With PBE, we obtain for Sn8Sb4Br3Cl (R-3m, rhombohedral) an energy of mixing from Sn2SbCl and Sn2SbBr in the R-3m structure of 1.528 meV/atom.